First-principles data

* Pt₃LaB [Pm], neutral platinum-site vacancy (12-fold site), 30-atom cell: DFT (PBEsol) mean density of states in a window of roughly ±0.4 eV centred on EF 0.248 states/eV per atom
* Ge2As2Te5 [P-3m1], Sn substituting for Ge, 12.5% Sn: mBEEF calculated maximum bandgap in the neighbourhood of the Fermi energy 0.326 eV, calculated E_LUMO − E_HOMO 0.326 eV
* GaBa [I4/mmm], neutral carbon interstitial, 64-atom cell: r2SCAN+SOC mean density of states in a window of roughly ±0.4 eV centred on EF 0.668 states/eV per atom
* AlBiO4 [Cmmm], neutral Al-on-Bi antisite, 24-atom cell, from the pure elements: r2SCAN meta-GGA (remark: doubtful) formation energy E_f -2.98 eV
* AlTi₈Sb₂ [C2/m]: PET-MAD-S 1.6 (machine-learned potential) E_f -0.36 eV per atom
* (101̄0)-oriented Ag₃Pd₂Mg₄ surface [P3̄m1], 15.6 Å film: r2SCAN+D3(BJ)-ATM calculated VBM–CBM gap 0.00 eV
* Ni₇Mo [P6̄m2], neutral nickel-site vacancy (site 1 of 3), 24-atom cell: HSE06 hybrid DFT mean density of states in a window of roughly ±0.4 eV centred on EF 0.632 states/eV per atom
* Rb3AuSn4 [Pmmn], (100) surface, 17.7 Å film: r2SCAN meta-GGA ionization energy 3.13 eV
* TiLaGe₃ [P6₃/mmc]: HSEsol mean density of states in a window of roughly ±0.4 eV centred on EF 0.219 states/eV per atom
* CuPt₂Hf [I4/mmm]: PET-MAD-S 1.6 (machine-learned potential) c44 78.80 GPa, Hill-averaged Poisson ratio 0.331, aggregate compressional wave velocity VP 3.998 km/s, S-wave velocity of the polycrystalline material 2.011 km/s, θD^el 269.8 K
* PtSn₄S₃Se₇ [Cm]: SCAN+rVV10 (remark: doubtful: it includes the strain energy of another functional's geometry) E_f -0.42 eV per atom
* In₃AsS₃ [Cm]: PET-OMat-S (machine-learned potential) lowest q = 0 optical phonon frequency ν_opt (minus sign if imaginary) 29.38 1/cm
* Ca3Pt4Si2 [C2/m], (010) surface, 8.5 Å film: HSE06 hybrid DFT electron work function 3.62 eV
* TaCo3 [P63/mmc], (10-10) surface, 8.8 Å film: HSE06 hybrid DFT net spin moment 0.77 μB/atom
* HfSc₂MgO₆ [R3], neutral scandium-site vacancy (site 1 of 2), 40-atom cell: OFR2 M_tot per cell 2.999 Bohr magnetons, maximum site-projected spin moment 0.566 Bohr magnetons
* CaSi3 [I4/mmm], Al substituting for Si (site 2 of 2), 1 in 48: GAM mean density of states in a window of roughly ±0.4 eV centred on EF 0.345 states/eV per atom